First-principles data

compound & symmetry & case & functional & remark & result & measured \\
\hline
W (tungsten) & Im-3m & (110) facet, 9.0 Å film & DFT-PBEsol & - & work function φ 5.0 eV & work function = 5.25 eV ((110) face, clean surface) \\
ZrAgCu4 & F-43m & - & DFT-PBE & doubtful: the k-mesh, or the interpolation on it, may be too coarse & average DOS within approximately ±0.4 eV of the Fermi level 0.456 states/eV per atom & - \\
zinc-blende gallium arsenide & - & (110) facet, 8.1 Å film & HSE06@PBE & - & calculated E_g (direct) 1.739 eV & bulk GaAs (cubic, F-43m): band gap = 1.4 eV (298 K) \\
Ag2O3 & Fdd2 & - & DFT (r2SCAN) & - & heat of formation 0.0 eV per atom & formation enthalpy = 33.9 kJ/mol (298 K) \\
ordered ZnS0.5Te0.5 & P3m1 & - & DFT-PBEsol & - & calculated widest band gap in the vicinity of the Fermi level 0.210 eV; calculated electronic gap between occupied and empty levels 0.210 eV & ZnS0.5Te0.5 (alloy): band gap = 2.36 eV \\
Cd3ZnTe3Se & R3m & - & PBE+D3(BJ) & - & electron effective mass m* 0.05 m0 & - \\
NbMoCN & R3m & - & RPBE+U & - & average DOS within approximately ±0.4 eV of the Fermi level 0.422 states/eV per atom & - \\
Ti2CN & R-3m & S substituting for N, 1 in 7 & DFT-PBEsol & - & average DOS within approximately ±0.4 eV of the Fermi level 0.333 states/eV per atom & - \\
SnGeSeTe & Pm & sheet, 1 layer & RPBE & doubtful & ionization potential (IP) 3.8 eV & - \\
Au3Ag & C2/m & (010) facet, 7.2 Å film & DFT-PBEsol & - & average DOS within approximately ±0.2 eV of the Fermi level 0.300 states/eV per atom & - \\
MoN (molybdenum mononitride) & I4/mmm & (110) facet, 6.0 Å film & DFT-PBEsol & - & work function φ 3.7 eV & MoN (phase not stated): work function = 5.33 eV (capacitor top electrode material) \\
CuInSnGeO6 & R3 & - & DFT-PBE & - & V/N 12 Å³ per atom & - \\
Cu3Al & Pmmm & neutral Al vacancy, 32-atom cell, Al-rich & AM05 & doubtful: it includes the strain energy of another functional's geometry & formation energy E_f 2.1 eV & - \\
TiVSi2 & Pmmm & W substituting for V, 12.5% W & DFT (LDA) & - & average DOS within approximately ±0.4 eV of the Fermi level 0.667 states/eV per atom & - \\
zinc-blende CdSe & F-43m & (110) surface, 17.2 Å film & DFT (LDA) & - & conduction band minimum below the vacuum level 5.0 eV & CdSe (P63mc): electron affinity = 4.95 eV (approximate value) \\
Bi3SbS4Br4 & Pm & - & PBE+D3(BJ) & - & mass per unit volume 6.218 g/cm³; nearest-neighbor distance averaged over all atoms 2.742 angstrom; unit-cell edge length a 8.159 angstrom; length of lattice vector b 4.018 angstrom; c 9.749 angstrom; lattice angle β of the conventional cell 90.02 degrees & - \\
ordered Sn0.5Ge0.5 & Imm2 & - & RPBE & doubtful & average DOS within approximately ±0.4 eV of the Fermi level 0.152 states/eV per atom & - \\
ScTaInC & P-6m2 & neutral In vacancy (next to 6 In and 6 Ta), 32-atom cell & DFT-PBE & - & average DOS within approximately ±0.4 eV of the Fermi level 0.497 states/eV per atom & - \\
Zr3GeO8 & I-42m & vanadium dopant on a zirconium site (4-fold site), 8.33% V & DFT-PBE & - & unit-cell edge length a 5.024 angstrom; c 10.60 angstrom; avg. dopant–NN distance (4 neighbors) 1.867 angstrom; lattice volume change on a per-atom basis -0.841 % & - \\
Co3NiSi8 & Pmmm & - & WC & - & average DOS within approximately ±0.4 eV of the Fermi level 0.272 states/eV per atom & - \\
Li2TaNbO6 & R3 & neutral niobium on the tantalum site (Nb_Ta), 40-atom cell, from the pure elements & DFT-PBEsol & - & formation energy E_f 0.5 eV & - \\
FeCoPtNi & P4mm & (110) facet, 7.3 Å film & DFT (LDA) & - & spin polarization around the Fermi energy -55.57 % & - \\
ordered PtGe0.5Si0.5 & Pmma & (100) facet, 9.8 Å film & DFT-PBEsol & doubtful & work function φ 4.9 eV & - \\
Ir2Co3 & C2/m & - & DFT-PBEsol & - & unit-cell edge length a 4.524 angstrom; length of lattice vector b 2.616 angstrom; c 10.38 angstrom; mass per unit volume 15.34 g/cm³; nearest-neighbor distance averaged over all atoms 2.504 angstrom; average distance d_avg from Ir to the 12 nearest atoms 2.598 angstrom & - \\